additional Sb atom dissolved in a-SiC:H (42% H), defect charge +1, E_F at mid-gap, mean over cells (lowest-energy site in each) | r2SCAN+rVV10 on r2SCAN geometries (remark: not checked against measurements; the glass is a bond-switching model; the glass settled further in some cells) | solution energy (against bulk Sb) 2.53 eV | solution energy (against a free Sb atom) -0.26 eV
rhodium aluminide [Pm-3m, #221], Cu_Rh center | PBEsol on r2SCAN geometries (remark: not checked against measurements) | solution energy (against bulk Cu and bulk Rh) 2.02 eV
iridium monosilicide [Pnma, #62], Cd_Si center, Δμ_i ≤ 0 and vacancy E_f ≥ 0 as the only bounds on the rich limits, no limits from other compounds | DFT-r2SCAN (remark: not checked against measurements) | solution energy (Ir-rich, Cd from bulk Cd) 1.35 eV | solution energy (Si-rich, Cd from bulk Cd) 2.81 eV
purple gold [Fm-3m, #225], Ge_Au center | PBEsol on r2SCAN geometries (remark: not checked against measurements) | solution energy (against bulk Ge and bulk Au) 1.41 eV
titanium monosilicide [Pnma, #62], P bound to the Ti vacancy, P with 2 Si and 6 Ti neighbors, one Si having left its site to become an antisite on the Ti sublattice, including vacancy formation, P from PH3 with H2 as by-product, Ti chemical potential from pure Ti | PBEsol on rescaled r2SCAN geometries (remark: not checked against measurements) | solution energy (without zero-point energy) 3.09 eV | solution energy (with zero-point energy from r2SCAN) 2.91 eV
HfAl2O5 in the amorphous state, one Ne atom, most stable site in a single supercell, center 2.23 Å from the nearest unperturbed host atom, shortest guest–host distance d(Ne–O) = 2.37 Å | rev-vdW-DF2 on r2SCAN+rVV10 geometries (remark: not checked against measurements; a learned potential made the glass) | solution energy (from the free gas, negative if bound) 0.94 eV
hafnium mononitride [Fm-3m, #225], C bound to the N vacancy, C coordination: 6 Hf, incl. E_f(V_N) vs. elemental N, C source: CH4, H2 released | PBEsol on rescaled r2SCAN geometries (remark: not checked against measurements) | solution energy (without zero-point energy) 2.69 eV | solution energy (with zero-point energy from r2SCAN) 2.15 eV
tungsten mononitride [Pm-3m, #221], Zr_W center | RPBE on r2SCAN geometries (remark: not checked against measurements) | solution energy (against bulk Zr and bulk W) -0.80 eV